[r²SCAN+SOC] fluorite-type mercuric fluoride, (110) surface plane, 21.5 Å thin film: ionization energy = 7.36 eV